## Ba4Mn3HfO12 [R-3m]
r2SCAN+U results
main component Vzz of the EFG tensor at Hf: 4.69 ×10²¹ V/m²
asymmetry parameter of the electric field gradient at Hf: 0.00
unsigned quadrupole coupling constant (QCC) of Hf: 382 MHz
highest pure quadrupole resonance frequency of hafnium: 81.9 MHz